Relaxed structures from a DFT study of these cases:
- solid Sc(C12H19N2)3 (C12H19N2 has SMILES CC(C)N=C(C#CC1CC1)[N-]C(C)C); molecular crystal, hypothetical packing copied from the Ho analogue, an ordered model of a disordered crystal
- gaseous Sc(C12H19N2)3 (C12H19N2 has SMILES CC(C)N=C(C#CC1CC1)[N-]C(C)C); hypothetical packing copied from the Ho analogue, an ordered model of a disordered crystal

They can include metastable forms, forms that only their symmetry keeps from distorting, and reference structures, such as a clean host or a free molecule. Many lattices were held, and may come from another functional.

The crystal (Sc(C12H19N2)3), relaxed in rev-vdW-DF2 with the lattice free:
{"group": "P-1", "cell": {"a": 9.629, "b": 12.581, "c": 16.973, "alpha": 101.83, "beta": 105.23, "gamma": 107.83}, "sites": [["C", "2i", 0.032, 0.8071, 0.4903], ["C", "2i", 0.0399, 0.2138, 0.8563], ["C", "2i", 0.0758, 0.8768, 0.1723], ["C", "2i", 0.0845, 0.2648, 0.178], ["C", "2i", 0.0933, 0.1926, 0.5767], ["C", "2i", 0.1283, 0.2651, 0.6686], ["C", "2i", 0.1337, 0.5659, 0.1197], ["C", "2i", 0.1345, 0.2587, 0.3296], ["C", "2i", 0.1435, 0.8073, 0.5449], ["C", "2i", 0.1533, 0.5778, 0.7234], ["C", "2i", 0.1689, 0.3234, 0.8836], ["C", "2i", 0.1948, 0.641, 0.2115], ["C", "2i", 0.2011, 0.318, 0.2706], ["C", "2i", 0.2157, 0.9963, 0.0705], ["C", "2i", 0.2163, 0.0479, 0.4265], ["C", "2i", 0.2167, 0.981, 0.2108], ["C", "2i", 0.2259, 0.5407, 0.5075], ["C", "2i", 0.2401, 0.9673, 0.355], ["C", "2i", 0.2406, 0.3033, 0.6238], ["C", "2i", 0.2591, 0.8957, 0.0305], ["C", "2i", 0.266, 0.0988, 0.0356], ["C", "2i", 0.2679, 0.957, 0.8087], ["C", "2i", 0.2723, 0.9594, 0.7198], ["C", "2i", 0.2725, 0.3839, 0.9776], ["C", "2i", 0.2828, 0.8116, 0.6054], ["C", "2i", 0.3065, 0.6614, 0.4993], ["C", "2i", 0.3093, 0.6167, 0.1698], ["C", "2i", 0.3123, 0.5964, 0.7855], ["C", "2i", 0.3327, 0.6569, 0.8783], ["C", "2i", 0.3362, 0.3302, 0.9153], ["C", "2i", 0.3644, 0.9214, 0.3928], ["C", "2i", 0.368, 0.0838, 0.7234], ["C", "2i", 0.3782, 0.5381, 0.1956], ["C", "2i", 0.4234, 0.4651, 0.2184], ["C", "2i", 0.4363, 0.66, 0.4637], ["C", "2i", 0.4479, 0.3688, 0.2449], ["H", "2i", 0.0237, 0.7201, 0.826], ["H", "2i", 0.0271, 0.2715, 0.3312], ["H", "2i", 0.0548, 0.3146, 0.6768], ["H", "2i", 0.0553, 0.1692, 0.1558], ["H", "2i", 0.0588, 0.5344, 0.7451], ["H", "2i", 0.0729, 0.4713, 0.1041], ["H", "2i", 0.087, 0.9625, 0.052], ["H", "2i", 0.0941, 0.6041, 0.0701], ["H", "2i", 0.1076, 0.1637, 0.3067], ["H", "2i", 0.1101, 0.1094, 0.569], ["H", "2i", 0.1113, 0.0665, 0.402], ["H", "2i", 0.1289, 0.8912, 0.3192], ["H", "2i", 0.1316, 0.5237, 0.6583], ["H", "2i", 0.1324, 0.5409, 0.5333], ["H", "2i", 0.133, 0.3038, 0.1339], ["H", "2i", 0.1497, 0.6633, 0.7195], ["H", "2i", 0.15, 0.382, 0.846], ["H", "2i", 0.1515, 0.9332, 0.6756], ["H", "2i", 0.1587, 0.2256, 0.7187], ["H", "2i", 0.175, 0.4717, 0.4448], ["H", "2i", 0.1783, 0.5988, 0.2603], ["H", "2i", 0.1954, 0.7296, 0.2244], ["H", "2i", 0.2019, 0.8636, 0.9601], ["H", "2i", 0.203, 0.8675, 0.8072], ["H", "2i", 0.2045, 0.0067, 0.477], ["H", "2i", 0.205, 0.0717, 0.9657], ["H", "2i", 0.211, 0.0146, 0.8315], ["H", "2i", 0.2187, 0.2936, 0.3958], ["H", "2i", 0.2188, 0.6804, 0.4534], ["H", "2i", 0.2224, 0.413, 0.2925], ["H", "2i", 0.2229, 0.8214, 0.0555], ["H", "2i", 0.237, 0.6067, 0.8967], ["H", "2i", 0.2399, 0.1725, 0.0667], ["H", "2i", 0.2458, 0.3396, 0.0238], ["H", "2i", 0.2461, 0.3799, 0.6023], ["H", "2i", 0.3116, 0.4794, 0.0003], ["H", "2i", 0.312, 0.5192, 0.5517], ["H", "2i", 0.3168, 0.1321, 0.4554], ["H", "2i", 0.3192, 0.5091, 0.782], ["H", "2i", 0.3259, 0.1483, 0.7532], ["H", "2i", 0.3321, 0.7458, 0.8853], ["H", "2i", 0.3343, 0.8776, 0.4394], ["H", "2i", 0.3502, 0.2905, 0.6429], ["H", "2i", 0.3519, 0.2487, 0.9187], ["H", "2i", 0.3623, 0.089, 0.6587], ["H", "2i", 0.3762, 0.8583, 0.3421], ["H", "2i", 0.3802, 0.6892, 0.1535], ["H", "2i", 0.3861, 0.9263, 0.0455], ["H", "2i", 0.3871, 0.9872, 0.8551], ["H", "2i", 0.3915, 0.5867, 0.4036], ["H", "2i", 0.3924, 0.1302, 0.0484], ["H", "2i", 0.4182, 0.3883, 0.894], ["H", "2i", 0.4439, 0.6648, 0.9233], ["H", "2i", 0.4696, 0.3515, 0.4897], ["H", "2i", 0.4782, 0.9949, 0.4257], ["H", "2i", 0.4859, 0.7423, 0.4499], ["H", "2i", 0.4911, 0.108, 0.7621], ["N", "2i", 0.2857, 0.0288, 0.2962], ["N", "2i", 0.2867, 0.0373, 0.164], ["N", "2i", 0.3386, 0.8773, 0.6884], ["N", "2i", 0.3477, 0.3044, 0.2755], ["N", "2i", 0.3677, 0.7517, 0.5827], ["N", "2i", 0.435, 0.665, 0.7599], ["Sc", "2i", 0.4636, 0.179, 0.2831]]}

A free molecule (36 C, 57 H, 6 N and 1 Sc atoms), relaxed in rev-vdW-DF2:
100
pbc="F F F"
H 0.025 2.688 4.119
H -1.162 1.673 3.249
H -0.08 2.751 2.337
H 3.07 0.75 3.03
H 2.509 2.132 4.013
H 2.447 2.221 2.231
H -0.322 -3.824 2.614
H -1.344 -3.947 1.157
H -0.098 -5.186 1.478
H -0.354 -3.464 -1.143
H 1.377 -3.087 -1.308
H 0.862 -4.74 -0.858
H -4.087 -1.528 -0.75
H -2.868 -2.455 0.163
H -4.548 -2.359 0.763
H -2.074 -1.54 2.492
H -3.788 -1.459 3.002
H -2.759 -0.002 3.083
H -1.282 3.445 -2.515
H -1.572 5.018 -1.716
H -2.753 3.689 -1.534
H 1.122 3.395 0.391
H 0.748 4.797 -0.651
H 0.988 3.176 -1.371
H 3.448 -1.618 -0.459
H 3.36 -1.837 -2.23
H 4.817 -1.111 -1.494
H 3.179 2.155 -0.549
H 4.702 1.222 -0.493
H 3.32 0.747 0.533
H -0.963 -2.858 -3.493
H -2.537 -2.354 -4.173
H -2.297 -2.392 -2.403
H -3.001 0.144 -2.295
H -3.25 0.076 -4.068
H -2.162 1.302 -3.353
H 2.241 -4.781 6.43
H 1.382 -4.894 4.806
H 3.587 -4.631 3.605
H 4.464 -4.518 5.22
H -5.092 5.692 3.328
H -3.471 5.476 2.482
H -4.623 5.529 0.235
H -6.252 5.745 1.065
H 3.949 0.666 -7.56
H 4.112 1.095 -5.777
H 4.605 -1.321 -5.228
H 4.447 -1.768 -7.007
H 3.109 -2.515 5.839
H -5.939 3.588 2.286
H 2.096 -0.922 -7.03
H 0.807 0.331 4.014
H 1.701 -3.51 1.144
H -4.26 0.12 1.104
H -1.311 3.963 0.516
H 3.379 0.649 -2.537
H -0.829 -0.534 -4.363
C 2.075 -2.401 3.966
C -4.089 3.096 1.324
C 2.042 -0.463 -4.939
C 1.504 -1.822 3.059
C -3.257 2.331 0.871
C 1.495 -0.339 -3.858
N 0.632 0.152 1.932
N 0.431 -1.853 0.879
N -2.286 0.148 0.386
N -1.1 1.99 -0.196
N 1.633 0.144 -1.477
N -0.385 -0.47 -2.312
C -0.143 2.085 3.212
C 2.317 1.551 3.096
C -0.328 -4.11 1.551
C 0.646 -3.668 -0.728
C -3.746 -1.795 0.261
C -2.977 -0.909 2.498
C -1.681 3.926 -1.608
C 0.573 3.72 -0.506
C 3.718 -1.17 -1.43
C 3.604 1.145 -0.453
C -1.81 -2.167 -3.366
C -2.509 0.261 -3.274
C 2.234 -4.518 5.372
C 3.542 -4.363 4.66
C -4.55 5.33 2.454
C -5.234 5.361 1.122
C 3.871 0.338 -6.523
C 4.163 -1.094 -6.198
C 2.729 -3.119 5.011
C -5.044 4.024 1.835
C 2.716 -0.604 -6.188
C 0.899 0.969 3.112
C 0.688 -3.282 0.75
C -3.374 -0.545 1.061
C -0.919 3.422 -0.373
C 3.086 0.224 -1.554
C -1.332 -0.712 -3.392
C 0.849 -1.171 1.96
C -2.226 1.484 0.342
C 0.907 -0.222 -2.551
Sc -0.14 0.017 -0.159

A free molecule (36 C, 57 H, 6 N and 1 Sc atoms), relaxed in rev-vdW-DF2:
100
pbc="F F F"
H -0.242 -2.28 -2.738
H -0.185 -1.944 -4.492
H -1.402 -1.14 -3.458
H 2.772 0.005 -3.204
H 2.27 -1.3 -4.314
H 2.272 -1.577 -2.549
H -0.951 4.23 -1.788
H -1.789 4.02 -0.227
H -0.648 5.377 -0.451
H -0.479 3.183 1.818
H 1.274 2.907 1.692
H 0.625 4.574 1.634
H -4.064 1.091 1.51
H -3.021 2.228 0.617
H -4.76 2.116 0.222
H -2.508 1.749 -1.909
H -4.267 1.616 -2.218
H -3.175 0.27 -2.651
H -0.845 -3.957 1.967
H -1.119 -5.36 0.893
H -2.389 -4.118 1.087
H 1.251 -3.151 -1.063
H 1.069 -4.75 -0.289
H 1.278 -3.282 0.712
H 3.14 0.783 -0.974
H 3.237 2.004 0.32
H 4.695 1.079 -0.148
H 3.58 -2.188 1.37
H 4.908 -1.378 0.489
H 3.372 -1.745 -0.344
H -0.63 2.105 4.111
H -2.043 1.342 4.895
H -2.091 1.734 3.153
H -2.649 -0.775 2.63
H -2.625 -1.076 4.396
H -1.593 -2.041 3.299
H 1.242 6.002 -5.606
H 0.535 5.764 -3.922
H 2.856 5.451 -2.978
H 3.58 5.686 -4.655
H -5.08 -5.293 -3.879
H -3.401 -5.13 -3.141
H -4.329 -5.735 -0.87
H -6.014 -5.901 -1.592
H 4.904 -1.505 6.831
H 4.884 -1.632 4.994
H 5.218 0.863 4.804
H 5.239 1.01 6.639
H 2.282 3.733 -5.511
H -5.947 -3.522 -2.349
H 2.943 0.039 6.765
H 0.468 0.415 -4.039
H 1.249 3.789 -0.653
H -4.403 -0.257 -0.552
H -1.143 -3.874 -1.092
H 3.719 0.22 1.992
H -0.228 -0.325 4.471
C 1.439 3.219 -3.61
C -4.046 -3.095 -1.459
C 2.671 -0.085 4.645
C 0.986 2.452 -2.779
C -3.22 -2.376 -0.926
C 2.007 -0.072 3.624
N 0.34 0.256 -1.951
N 0.095 2.033 -0.558
N -2.353 -0.258 -0.093
N -0.986 -2.065 -0.018
N 1.808 -0.126 1.197
N -0.1 0.042 2.407
C -0.361 -1.495 -3.501
C 2.071 -0.832 -3.336
C -0.838 4.319 -0.697
C 0.443 3.532 1.328
C -3.873 1.536 0.522
C -3.367 1.06 -1.909
C -1.303 -4.28 1.019
C 0.813 -3.682 -0.204
C 3.604 1.017 -0.004
C 3.814 -1.425 0.612
C -1.444 1.377 3.971
C -2.006 -1.038 3.485
C 1.349 5.556 -4.617
C 2.725 5.371 -4.057
C -4.48 -5.078 -2.995
C -5.03 -5.436 -1.649
C 4.698 -1.021 5.876
C 4.895 0.459 5.763
C 1.951 4.153 -4.559
C -4.989 -3.97 -2.075
C 3.477 -0.104 5.822
C 0.618 -0.347 -3.248
C 0.306 3.428 -0.19
C -3.553 0.454 -0.511
C -0.7 -3.486 -0.149
C 3.253 -0.06 1.027
C -0.882 -0.009 3.634
C 0.464 1.578 -1.767
C -2.196 -1.566 -0.33
C 1.236 -0.053 2.411
Sc -0.171 -0.033 0.196
